GGA-PBEsol run on B8P6SbAs (Amm2) finished: volume per atom = 12.5 Å3/atom
TASK run on Rb2MnCl4 (I4/mmm) finished: total magnetic moment per atom = 0.71 μ_B/atom
vdW-DF-cx run on C12H24As2Te2 (P-1) (remark: doubtful: it includes the strain energy of another functional's geometry) finished: E_form = 0.02 eV per atom
rev-vdW-DF2 run on TCNE (P21/c), -0.8% biaxial strain in the (010) plane finished: strain energy = 0.290 meV/atom, average in-plane stress (tensile positive) = -0.152 GPa